Calculated properties

r2SCAN+rVV10 predicts that K3SbSeS3 (R3c) has a DOS-weighted average of E − E_VBM over occupied Se 4p states of -1.04 eV, an electron occupation of the 3p subshell per sulfur atom of 4.9 and a DOS-weighted average of E − E_VBM over occupied S 3p states of -1.33 eV.